Ca₂AsAt (R-3m, #166)
functional: r2SCAN+rVV10 shifted to the HSE06 gap
refractive index extrapolated to infinite wavelength: 2.51
high-frequency dielectric constant: 6.31
real part of the complex refractive index at 589 nm: 2.84
birefringence in the long-wavelength limit: 0.002
589 nm birefringence: 0.075
absorption threshold for vertical transitions at α = 1 μm⁻¹: 2.39 eV

La5Bi2O12 (C2/m)
functional: r2SCAN meta-GGA
T_vis of a 10 nm film: 91 %
width of the hyperbolic frequency range: 0.62 eV
average interband contribution to Im(ε) in the 800–2500 nm range: 0.05

stannite Cu2MnSnSe4 (I-42m)
functional: r2SCAN meta-GGA
average QTAIM atomic volume of Cu: 15.4 Å3
average QTAIM atomic volume of Mn: 15.5 Å3
average QTAIM atomic volume of Sn: 21.9 Å3
average QTAIM atomic volume of Se: 30.3 Å3

ZrIrCu₂ (I4/mmm, #139)
functional: r2SCAN meta-GGA
density of states at the Fermi level with spin-orbit coupling: 0.33 per eV per atom
E_coh with spin-orbit coupling: 5.36 eV/atom

C₃H₆N₈Na₂O₄ (P-1, #2)
functional: r2SCAN+rVV10
band gap pressure coefficient: -55.6 meV/GPa
calculated band gap volume deformation potential: 1.11 eV
calculated direct band gap deformation potential ∂E_g,dir/∂ln V: 1.08 eV
incompressibility K: 20.0 GPa

Sn₈Sb₃ (R-3m, #166)
functional: r2SCAN+rVV10
σ_abs/V for a small spherical nanoparticle in water at λ = 400–700 nm: 4.9 μm²/μm³
σ_abs/V for a small spherical nanoparticle in water at λ = 700–1350 nm: 1.1 μm²/μm³

Mg₃Pd₄Al₂ (P-3m1, #164)
functional: r2SCAN meta-GGA
4d orbital population per Pd atom (occupied states): 9.5
DOS-weighted average of E − E_F over occupied Pd 4d states: -3.60 eV
3p orbital population per Al atom (occupied states): 2.7
DOS-weighted average of E − E_F over occupied Al 3p states: -3.39 eV

Sr₆Pt₂In (Immm, #71)
functional: r2SCAN meta-GGA
net magnetic moment μ: 0.10 μB/atom

BaSr₃Au (Pm-3m, #221)
functional: r2SCAN meta-GGA
density of states at the Fermi level with spin-orbit coupling: 0.91 per eV per atom

Sr₂InZrS₅ (Cmc2₁, #36)
functional: r2SCAN meta-GGA
average QTAIM atomic volume of Sr: 18.7 Å3
average QTAIM atomic volume of In: 17.3 Å3
average QTAIM atomic volume of Zr: 14.5 Å3
average QTAIM atomic volume of S: 28.7 Å3

Y₃Pt₂ (R-3, #148)
functional: r2SCAN meta-GGA
bare Drude plasma energy: 1.84 eV
lowest principal unscreened plasma frequency: 1.75 eV
first (lowest) plasmon energy: 12.09 eV
−Re(ε)/Im(ε) at a wavelength of 633 nm: 0.25
solar absorptance α_s (opaque): 42 %
T_vis of a 10 nm film: 32 %

Ca3B2N4 (C2/m)
functional: r2SCAN meta-GGA
minimum boron–nitrogen bond distance d_min: 1.33 Å
minimum calcium–nitrogen bond distance d_min: 2.32 Å